First-principles data

amorphous indium gallium oxide with an atomic In:Ga ratio of 2:1, O atom (bonded to 2 In and 1 Ga; 3.31 Å from the defect) at interstitial H (charge -1; as a hydroxyl; nearest metals Ga at 2.4 Å, In at 2.4 Å, Ga at 2.4 Å, In at 2.7 Å and Ga at 2.7 Å) by r²SCAN (remark: such values missed their lab check; a learned potential made the glass; the structure isn't a minimum in HSE06; metals trap two of the electrons, and in HSE06 such forms are almost never as stable as charge +1) -> quadrupole coupling C_Q of ¹⁷O 3.43 MHz, field-gradient asymmetry η 0.36
Ni at the Σ11 (113)[1-10] STGB in fcc Cu, substituted for Cu, areal solute concentration 1.18 atoms/nm² by PBEsol + Landauer transport (remark: the same calculation in r2SCAN missed its lab check on pure metals' clean boundaries; the solute hardly binds there; the solute's site lies off the boundary plane; may not be converged) -> specific resistance added to the clean boundary's 0.016 fΩ m², specific resistance 0.0811 fΩ m², mean electron reflection probability 8.44 %, Landauer conductance per area 1.040 ×10¹⁵ S/m²
Au adatom on monolayer 1H-MoS2 (free-standing, one S vacancy in the upper face) under 6% biaxial tension by r2SCAN+rVV10 (remark: this method missed its lab check; the highest hop lies on one face, not in the crossing) -> energy relative to the free atom (at the transition state for passing through) -1.33 eV, energy relative to bulk Au (at the transition state for passing through) 2.48 eV, energy relative to an adatom on the pristine sheet (at the transition state for passing through) -0.23 eV
an adlayer of Me-amd on Al/Ni-terminated NiAl(110), 1.64 nm² cell, Me-amd: N,N'-dimethylacetamidinate by rev-vdW-DF2 (remark: not checked against measurements; a forced packing, past saturation) -> mean formation energy per adsorbate (4.3 per nm², against CH4(g), NH3(g) and H2(g)) 4.02 eV
the gas-phase reaction ZrMe(OMe)3 → ZrMe(OMe)2 + OMe by a collision-limit estimate on CCSD(T)//PBE0-D3(BJ) (remark: not checked against measurements) -> log10 of an upper bound on the high-pressure rate constant in s⁻¹ (200 °C) -35.6, log10 of an upper bound on the high-pressure rate constant in s⁻¹ (300 °C) -25.9, log10 of an upper bound on the high-pressure rate constant in s⁻¹ (400 °C) -19.2
the gas-phase dissociative ionization e⁻ + tBuCl → CH3CClCH3⁺ + CH3 + 2 e⁻, parent molecule: tert-butyl chloride by CCSD(T)//ωB97X-D3(BJ) -> thermochemical threshold energy at 0 K 10.98 eV
P-3m1 Pt2Al3(01-12) with one adsorbed O atom per cell, surface area per cell: 151 Å² by r²SCAN (remark: not checked against measurements) -> fraction of reflected electrons that keep their in-plane wavevector 0.87, fraction of electrons reflected into another band 0.46
amorphous 1:2:1 indium-gallium-zinc oxide, Zn atom (neighbours O at 1.99, 2.01, 2.10 and 2.11 Å; H at 1.82 Å; nearest metal Zn at 2.92 Å; 1.82 Å from the defect) at interstitial H (charge -1; as H on metal; nearest metals Zn at 1.8 Å, In at 1.9 Å, Zn at 2.8 Å, Ga at 3.0 Å and Zn at 3.2 Å) by HSE06 ΔSCF on r2SCAN geometries (remark: not checked against measurements; a learned potential made the glass; usually not the lowest form at this charge; includes a lasting rearrangement of the glass; without the cell's charged background, about 0.2 eV higher per unit of positive charge) -> core-level Zn 2p binding-energy shift (relative to its element's mean in the defect-free film) -0.52 eV
gaseous Ti(iPr)(OMe)3, name: isopropyltrimethoxotitanium by ωB97M-V without VV10//ωB97X-D3(BJ) -> dipole moment 1.37 D
amorphous Si3N4 with 4.3 NH2 and 4.3 NH per nm², reaction N-H* + Hf(NO3)4 → N-Hf(NO3)3* + HNO3 at a full inhibitor layer of acetic acid (bound by AcOH + NH2* → C2H3O2* + NH3; 4.3 per nm²), less one molecule per cell,, 1.16 nm² cell by optB88-vdW//r2SCAN+rVV10 (remark: not checked against measurements; its edge-sharing tetrahedra may be unusually reactive; one patch of a glass that a learned potential made; the slab has a lower form) -> transition-state energy (relative to the separated reactants) -0.20 eV, activation barrier (from the adsorbed state) 1.31 eV, shift of the transition-state energy by the inhibitor (inhibited less uninhibited surface, each at its best site) 0.62 eV, reaction energy (from the separated reactants to the adsorbed products) -1.04 eV, reaction energy (from the separated reactants to the separated products) -0.40 eV
elementary step SiHI* → SiH* + I* on the Si-terminated (011) surface of PtSi (axes b < a < c) by harmonic transition-state theory on rev-vdW-DF2 (remark: this method missed its lab check on barriers) -> log10 of the forward rate constant in s⁻¹ (200 °C) 10.9, log10 of the forward rate constant in s⁻¹ (300 °C) 11.2, log10 of the forward rate constant in s⁻¹ (400 °C) 11.4, log10 of the backward rate constant in s⁻¹ (300 °C, per site at unit coverages) 7.6
gaseous MoCl5(OMe2), name: pentachloro(dimethyl ether)molybdenum by binary-encounter-Bethe (BEB) theory on Hartree-Fock orbitals with an ωB97M-V threshold (remark: not checked against measurements; its ionization threshold is unsure; Hartree-Fock's electronic state may differ from DFT's) -> total electron-impact ionization cross section at 70 eV 26.0 Å², total electron-impact ionization cross section at 100 eV 25.3 Å², total electron-impact ionization cross section at 200 eV 20.1 Å², total electron-impact ionization cross section at 500 eV 11.8 Å², total electron-impact ionization cross section at 1000 eV 7.13 Å²
Y in place of Hf at the 180° domain wall on (110) in polar orthorhombic (Pca21) Hf0.5Zr0.5O2, with the tetragonal pattern reversed and the polar layers in register, cations ordered in planes that alternate along c, charge -1, defect at (0.5, 0.5, 0) of the non-polar parent's cell, one defect per 74 Å² of wall, wall moving with oxygen crossing the cation plane by r2SCAN+rVV10 (remark: not checked against measurements; depends on the cell's width; uncorrected for its images' field, which can attract the wall) -> barrier for the wall to step through the defect (easier direction) 0.183 eV, barrier for the wall to step through the defect (harder direction) 0.355 eV, highest overall climb for the wall to pass the defect (easier direction) 0.377 eV, highest overall climb for the wall to pass the defect (harder direction) 0.384 eV
N on O's site in amorphous In-Zn oxide (In:Zn = 2:1), at an O site originally bonded to Zn at 1.98 Å, In at 2.12 Å, In at 2.12 Å, In at 2.59 Å by HSE06 (remark: a learned potential made the glass; not checked against measurements, and a related check on crystals missed; one site in one model) -> reaction energy of filling the O vacancy (negative if favourable) (from ½N2, charge 0 when empty and -1 when filled, Fermi level at the conduction band minimum) 0.01 eV, reaction energy of filling the O vacancy (negative if favourable) (from ½N2, charge +2 when empty and -1 when filled, Fermi level at the conduction band minimum) 1.61 eV
cyclo[CH(SiCl2)CHCHCHCH] adsorbed on Si-terminated ZrSi2(021) (axes c < a < b) by RPBE//rev-vdW-DF2 (remark: the same calculation in rev-vdW-DF2 missed its lab check) -> formation energy (against HCl(g), SiH4(g), CH4(g) and H2(g)) 5.34 eV
amorphous indium zinc oxide with an atomic In:Zn ratio of 1:5, O atom (bonded to 1 In and 3 Zn; 3.25 Å from the defect) at an O vacancy holding one H (charge +1; as H on metal; the missing O was bonded to 4 Zn; nearest metals Zn at 2.0 Å, Zn at 2.1 Å, Zn at 2.2 Å, Zn at 2.6 Å and Zn at 3.6 Å) by r²SCAN (remark: not checked against measurements; a learned potential made the glass; includes a lasting rearrangement of the glass; without the cell's charged background, about 0.2 eV higher per unit of positive charge; with the core hole its sign may differ) -> initial-state O 1s binding-energy shift (relative to its element's mean in the defect-free film) 0.32 eV, initial-state O 1s binding-energy shift (relative to the same atom without the defect) -0.02 eV
pair of neutral He and Sb atoms in vacuum, positive sign corresponds to δ+ on Sb, lowest electronic state obtained by scalar-relativistic r2SCAN -> dipole moment (0.35 Å apart) -0.31 D, dipole moment (0.4 Å apart) -0.37 D, dipole moment (0.45 Å apart) -0.49 D, dipole moment (0.5 Å apart) -0.70 D, dipole moment (0.6 Å apart) -1.32 D, dipole moment (0.7 Å apart) -1.80 D
Si–N bond cleavage by aqueous HF2⁻ in the silicon nitride cluster model Si(NH2)2F-NHSiH3, 6 additional explicit water molecules, 1 M etchant, associative mechanism by ωB97M-V/SMD//B3LYP-D4 (remark: this method missed its lab check) -> Gibbs energy of the reactant complex relative to the separated reactants (25 °C) 28.7 kJ/mol, Gibbs energy of the first transition state relative to the separated reactants (Si-F forms, 25 °C) 40.3 kJ/mol, Gibbs energy of the first intermediate relative to the separated reactants (adduct, 25 °C) -29.4 kJ/mol, Gibbs energy of the second intermediate relative to the separated reactants (adduct, 25 °C) 18.1 kJ/mol, Gibbs energy of the third transition state relative to the separated reactants (H transfer, 25 °C) 28.2 kJ/mol, Gibbs energy of the third intermediate relative to the separated reactants (adduct, 25 °C) 0.9 kJ/mol
Si(111), with one Cl on each top Si atom, C atom (in CH3; bonded to 3 H, and to Si of the surface) of reacted AlMe3 (split into C2H6AlCl (with Cl from the slab, with no bond to the surface) and CH3 (on Si)), coverage 0.87 per nm² by r2SCAN ΔSCF on r2SCAN+rVV10 geometries (remark: its lab check passed, but had no case like this; other products may be lower) -> core-level C 1s binding energy (from the vacuum level of the adsorbate-free surface, calibrated to one measured line) 289.22 eV
bare TiN(100), O atom (bonded to C) of intact adsorbed CO, coverage 0.86 per nm² by RPBE ΔSCF on r2SCAN+rVV10 geometries (remark: its lab check passed, but had no case like this) -> core-level O 1s binding energy (from the Fermi level, calibrated to one measured line) 532.98 eV
reaction of [As(OH)3] with C4H6O6 in water to give [As(C4H4O6)(OH)] and 2 H2O, ligand, in any protonation state: L-tartrate by ωB97M-V/SMD//B3LYP-D4 with 12 explicit outer waters plus a DLPNO-CCSD(T) correction found without them (remark: not checked against measurements, and ωB97M-V/SMD's mean absolute error on binding constants is 1.8 log units; a structure keeps a stray imaginary mode) -> log10 of the equilibrium constant at 25 °C 2.7
CaAu in Cmcm, orthorhombic, r2SCAN cell and atomic positions, with b > c > a by r2SCAN+SOC + Boltzmann transport with a constant mean free path (remark: the same calculation in r2SCAN missed its lab check) -> apparent carrier density from the size of the mean Hall coefficient at 295 K 21.2 ×10²² cm⁻³, Hall mobility at 295 K per nm of mean free path 0.207 cm²/(V s)
amorphous Al2O3 on amorphous SiO2, Al atom (bonded to 1 H at 1.62 Å and 3 O at 1.71 to 1.81 Å; bonded to the added H; at the interface) at interstitial H (charge -1; 0.3 Å into the amorphous SiO2 from the interface) in a stack by HSE06 ΔSCF (remark: atoms' shifts narrowly missed their lab check; one small model of the interface; includes a wider rearrangement of the stack; atoms move off their sites; the frozen core made Al's shifts 12% off in test molecules) -> core-level Al 2p binding-energy shift (relative to the same atom without the defect) -1.24 eV
low-density a-InGaZnO4 (ρ = 4.75 g/cm³), O atom (neighbours Zn at 1.97 Å (which has 3 O), Zn at 2.11 Å (3 O), In at 2.15 Å (5 O), In at 2.16 Å (5 O); 2.72 Å from the defect) at an O vacancy holding one H (charge +1; as H on metal; the missing O was bonded to 1 In and 3 Zn; nearest metals Zn at 1.9 Å, In at 1.9 Å, Zn at 2.0 Å, Zn at 3.1 Å and Zn at 3.2 Å) by HSE06 on r2SCAN geometries (remark: such values missed their lab check; a learned potential made the glass) -> quadrupole coupling C_Q of ¹⁷O 2.63 MHz, field-gradient asymmetry η 0.58